Formula	Space group	Case	Theory	Remark	Result
In3GaAlSb5	Imm2	-	r²SCAN	-	a-axis length 4.520 Å; lattice parameter b 4.521 Å; c-axis length 31.98 Å
Ba2LaRuO6	P-1	As atom occupying an O lattice site (AsO) (site 3 of 3), 1 out of 18	r²SCAN	not the ground state	net magnetic moment of the simulation cell (spin only) 8 μB; maximum site-projected spin moment 1.668 μB
Ba2AuP	R3m	Si atom occupying a P lattice site (SiP), 1 out of 7	PBEsol+D3	-	net magnetic moment of the simulation cell (spin only) 1 μB; maximum site-projected spin moment 0.314 μB
Cs2PbF6	P-3m1	neutral interstitial Pb (Pb_i), relative to the pure elements, supercell of 27 atoms	MACE-MPA-0 (machine-learned potential)	-	E_f -1.62 eV
NbRuNiAl	I-4m2	(100) surface plane, film 4.0 angstroms in thickness	r²SCAN	-	work function φ 3.91 eV
Y6PtZn5	Cmmm	(010) surface plane, film 7.4 angstroms in thickness	GGA-PBEsol	-	calculated band gap 0.00 eV
Ca8As5P	I-4	-	r²SCAN	-	density of states within about 0.4 eV of the Fermi energy 0.643 states/eV per atom
Cu2CdSiS4	Pmn2_1	Cr atom occupying a Cd lattice site (CrCd), 1 out of 4	HSE	-	a-axis length 7.668 Å; lattice parameter b 6.435 Å; c-axis length 6.259 Å; avg. dopant–NN distance (4 neighbors) 2.448 Å; change in cell volume per atom -0.954 %
InAl3P4	R3m	neutral P vacancy (VP) (site 1 of 4), supercell of 32 atoms	r²SCAN	-	mean outward NN displacement Δr around the defect -0.175 Å; largest displacement magnitude among host-lattice atoms 0.307 Å
Hf3O	P6_322	N atom occupying an O lattice site (NO), 1 out of 6	r²SCAN	-	a-axis length 5.568 Å; c-axis length 5.113 Å; avg. dopant–NN distance (6 neighbors) 2.221 Å; change in cell volume per atom 0.165 %
Sc5SeS5	P-1	(010) surface plane, film 16.4 angstroms in thickness	PET-OMat-S (machine-learned potential)	-	γ_surf 1.38 J/m^2
BaAu2Sn2	P4/nmm	(100) surface plane, film 9.5 angstroms in thickness	LDA	doubtful: it includes the strain energy of another functional's geometry	γ_surf 0.80 J/m^2
LaZn3In	C2/m	Cd atom occupying a Zn lattice site (CdZn) (4-fold site), 1 out of 18	vdW-DF2	doubtful: it includes the strain energy of another functional's geometry	ΔE_sub 0.20 eV
Sc2Al3Si2	C2/m	-	GGA-PBEsol	-	ΔEf -0.57 eV atom⁻¹
VB	I41/amd	(110) surface, 4.2 Å film	r²SCAN	-	density of states within about 0.2 eV of the Fermi energy 0.588 states/eV per atom
MoCoGa	F-43m	Ir substituting for Co, 1 in 8	r²SCAN	-	a-axis length 5.625 Å; avg. dopant–NN distance (8 neighbors) 2.516 Å; change in cell volume per atom 2.377 %